First-principles data

* Mg2HgTe3 (Cc), interstitial H, in the growth that favours it most: r²SCAN+rVV10 with HSE06 band edges formation energy (charge +1, Fermi level at VBM) 0.58 eV